First-principles data

Compound, Symmetry, Functional, Remark, Transverse sound velocity v_t of the polycrystalline aggregate [km/s], Debye temperature from elastic constants [K]
Mg₆Se₄TeS, No. 8, SevenNet-0 (machine-learned potential), -, 2.338, 258.9
CuK₂Rb₃AsP, No. 160, GAM, -, 1.517, 155.0
intermetallic Hf₄Ta₄Mn₇Ru, No. 215, SevenNet-l3i5 (machine-learned potential), -, 1.151, 157.1
ordered V₂Al₀.₇₅Ga₀.₂₅, No. 71, PET-MAD-S 1.6 (machine-learned potential), -, 3.502, 483.7
barium strontium magnesium silicide Ba₂SrMgSi₂, No. 26, DFT (r2SCAN), -, 2.255, 234.9
PbGeO4, Pnc2, MACE-MPA-0 (machine-learned potential), -, 1.734, 254.8
intermetallic Mn₂Fe₂Ni₂Pd, No. 44, MACE-MPA-0 (machine-learned potential), -, 2.886, 417.3
zirconium niobium iron phosphide ZrNbFe₂P₂, No. 31, DFT (r2SCAN), -, 4.312, 603.6
ZrSnGe2Si4O16, Cm, MACE-MPA-0 (machine-learned potential), -, 5.154, 801.9
Hf2ScPdCu2Zn3, Amm2, SevenNet-0 (machine-learned potential), -, 1.557, 206.2
V₂Cu₆S₄Te₃Se, No. 8, PET-MAD-S 1.6 (machine-learned potential), -, 2.130, 251.6
intermetallic Ir₂Co₅, No. 166, DFT (PBEsol), -, 3.208, 467.1
tantalum niobium gallium nitride TaNb₅Ga₂N₂, No. 38, PET-OMat-S (machine-learned potential), -, 2.959, 401.0
Zn₃Mg₂S₂O₃, No. 1, DFT (r2SCAN), -, 2.987, 407.2
intermetallic CoPtNi₂Al₂, No. 99, DFT (PBEsol), -, 2.679, 391.4
HgCdSSe, No. 8, PET-OMAD-S (machine-learned potential), -, 1.487, 167.2
Cu3Sc2InO6, C2/m, DFT (PBEsol), -, 2.784, 398.1
Pu2TaRh9, P-3m1, PET-OMat-S (machine-learned potential), -, 2.490, 331.9
intermetallic FePdPt₃, No. 8, MACE-MPA-0 (machine-learned potential), -, 2.179, 295.4
titanium indium gallium selenide Ti₆InGaSe, No. 216, MACE-MPA-0+D3(BJ) (machine-learned potential), -, 2.465, 318.0
intermetallic PdPt₄Ag₃, No. 38, PET-OMAD-S (machine-learned potential), -, 1.871, 251.9
sodium nickel platinum selenide Na₄NiPtSe₄, No. 8, DFT (r2SCAN), -, 1.773, 211.1
Cd₄Ac₄As₃PO₄, No. 107, SevenNet-0 (machine-learned potential), -, 1.935, 229.8
intermetallic MnRh₆CdIn₄, No. 65, PET-OMat-S (machine-learned potential), -, 2.408, 315.6
intermetallic Ni₂Pd₃AuZn₆, No. 107, SevenNet-0 (machine-learned potential), doubtful: it relaxed to a cell whose proportions differ from the given one's by over 8%, 1.385, 194.4
Cd₄SeTeS₂, No. 38, PET-OMAD-S (machine-learned potential), -, 1.673, 185.3
CoPd4Al5, P4/mmm, DFT (PBEsol), -, 2.633, 370.4
AlGa₂InP₂As₂, No. 42, DFT (r2SCAN), -, 3.160, 368.6
zirconium titanium nickel germanide Zr₃TiNi₄Ge₄, No. 215, MACE-MPA-0+D3(BJ) (machine-learned potential), -, 3.234, 425.7
CsFr₃H₄O₄, No. 1, DFT (PBEsol), -, 1.296, 163.0
Pb₄Ru₂CaSrO₁₂, No. 2, SevenNet-l3i5 (machine-learned potential), -, 2.062, 279.9
intermetallic Fe₂IrAl₃, No. 123, DFT (PBEsol), -, 3.789, 545.0